Calculated properties

ωB97X-D3(BJ) gives gaseous ScS (name: scandium monosulfide) a Hirshfeld charge on Sc of 0.49 e, a Hirshfeld charge on S of -0.49 e, a Hirshfeld atomic spin population of scandium of 1.01 and a Hirshfeld atomic spin population of sulfur of -0.01.
ωB97X-D3(BJ) predicts that gaseous ScOBr⁺ (doublet, cation of: bromooxoscandium) has a Hirshfeld charge on Sc of 1.16 e, a Hirshfeld charge on O of -0.34 e, a Hirshfeld charge on Br of 0.18 e, a Hirshfeld atomic spin population of scandium of -0.02, a Hirshfeld atomic spin population of oxygen of 0.39 and a Hirshfeld atomic spin population of bromine of 0.63.